Simulation summary

compound & symmetry & case & theory & remark & result \\
\hline
HfZr$_{3}$Mo$_{2}$Si$_{4}$ & Amm2 & biaxial ε$_{∥}$ = +1%, (001) plane & PET-OMAD-S (machine-learned potential) & - & energy relative to the unstrained cell 3.011 meV/atom; mean in-plane stress, positive in tension 2.866 GPa \\
IrCo$_{2}$RuSi$_{4}$ & Pmmm & - & GGA-PBEsol & - & density of states within about 0.2 eV of the Fermi level 0.568 states/eV per atom \\
Ba$_{7}$ScBi$_{2}$O$_{2}$ & I4/mmm & - & GGA-PBEsol & - & formation energy -1.18 eV/atom \\
La$_{5}$YSe$_{4}$ & I4/m & - & GGA-PBEsol & - & formation energy -1.33 eV/atom \\
Cs3RbK2Sb2 & P3m1 & - & PET-MAD-S 1.6 (machine-learned potential) & - & volume 50.4 Å³/atom \\
Ga$_{2}$GeO$_{5}$ & C2/c & - & GGA-PBEsol & - & hole mass (harmonic mean over directions) 2.212 m_e \\
GeSn$_{3}$S$_{7}$Se & R3m & at the lattice parameters of HfSn$_{3}$S$_{7}$Se & r²SCAN & doubtful & hole mass (harmonic mean over directions) 0.946 m_e \\
La4SbS7 & P-4m2 & - & HISS & - & theoretical band gap 0.00 eV \\
Sc$_{2}$TeN & P4/mmm & - & HSE & - & theoretical band gap 0.00 eV \\
Ta$_{2}$CrCo & P4/mmm & - & HSE & - & bulk modulus 240 GPa \\
Mg$_{2}$Sc$_{2}$Pt$_{3}$ & R$\bar{3}$m & - & GGA-PBEsol & - & density of states within about 0.2 eV of the Fermi level 0.534 states/eV per atom \\
RbKTiCl$_{6}$ & I$\bar{4}$ & - & GGA-PBEsol & - & formation energy -1.88 eV/atom \\
KScTe$_{2}$ & R$\bar{3}$m & - & MS1 & - & volume 33.4 Å³/atom \\
Ga$_{4}$Al$_{2}$AsSb$_{5}$ & C2 & biaxial ε$_{∥}$ = -0.5%, (001) plane & r²SCAN & doubtful & electron effective mass 0.16 m_e \\
nickel tantalate & Cmmm & - & PBEsol+U & not the ground state; doubtful & electron effective mass 0.83 m_e \\
TaAu2 & P6/mmm & - & optB86b-vdW & - & volume 17.2 Å³/atom \\
CuAg5 & Cmmm & -3% biaxial strain in the (001) plane & r²SCAN & - & lattice constant a 3.906 Å; lattice constant b 11.69 Å; lattice constant c 4.229 Å; density 10.37 g/cm³; mean distance to the nearest neighbour 2.726 Å; shortest distance from Cu to its first shell of neighbours 2.711 Å \\
Sc$_{2}$AuIn$_{3}$ & P3m1 & - & GGA-PBEsol & - & formation energy -0.50 eV/atom \\
RbKNaP & P6$_{3}$mc & - & vdW-DF2 & doubtful: it includes the strain energy of another functional's geometry & formation energy -0.40 eV/atom \\
Cs4CdZnPb2 & C2/m & - & r²SCAN & - & volume 46.8 Å³/atom \\
La2Pt2Pd4B & I4/mmm & - & r²SCAN & - & volume 17.6 Å³/atom \\
BiPTe$_{3}$ & R3m & - & PET-OMAD-S+D3(BJ) (machine-learned potential) & - & volume 26.8 Å³/atom \\
C4H20B4F2N2O6 & P-1 & at 3 GPa & r2SCAN+D3(BJ)-ATM+SOC & - & electron effective mass 2.58 m_e \\
Co2ZrSi2 & I4/mmm & +3% biaxial strain in the (100) plane & GGA-PBEsol & - & density of states within about 0.2 eV of the Fermi level 0.522 states/eV per atom; energy relative to the unstrained cell 24.58 meV/atom; mean in-plane stress, positive in tension 9.565 GPa \\
Sr$_{2}$VInAl$_{2}$S$_{8}$ & P$\bar{4}$2m & - & GGA-PBEsol & - & magnetic moment 0.14 μB/atom \\
Y$_{3}$SnC & Pm$\bar{3}$m & - & HSE & - & theoretical band gap 0.00 eV \\
Mg$_{3}$Cd$_{4}$Se$_{7}$ & R3m & - & HSE12 & - & theoretical smallest direct gap 2.187 eV; hole mass (harmonic mean over directions) 0.441 m_e \\
H-phase Ti$_{2}$AlN & - & +0.8% axial strain in the [0001] direction & LDA & - & density of states within about 0.2 eV of the Fermi level 0.465 states/eV per atom \\
InAlPSb & P$\bar{4}$m2 & - & GGA-PBEsol & - & elastic constant C33 85.49 GPa; elastic constant C44 36.26 GPa; Poisson's ratio (Hill average) 0.288; Vickers hardness (empirical estimate) 4.435 GPa; longitudinal speed of sound in a polycrystal 4.672 km/s; transverse speed of sound in a polycrystal 2.547 km/s \\
Hf$_{4}$NbFe$_{5}$ & P4/mmm & ferromagnetic & GGA-PBEsol & - & lattice constant a 3.078 Å; lattice constant c 15.40 Å; density 12.37 g/cm³; mean distance to the nearest neighbour 2.656 Å \\
PtIr2Ge4 & R-3m & - & MACE-MPA-0 (machine-learned potential) & - & lowest optical phonon at the zone centre (negative if imaginary) 54.58 cm⁻¹ \\
Fe$_{2}$CoGe & F$\bar{4}$3m & - & MACE-MPA-0 (machine-learned potential) & - & longitudinal speed of sound in a polycrystal 6.045 km/s; transverse speed of sound in a polycrystal 3.044 km/s; elastic Debye temperature 445.8 K \\